Simulation summary

Crystal; Space group; Theory; Atomic volume [Å3/atom]
tetragonal LaRhAuGa2; P4/nmm; DFT (r2SCAN); 19.9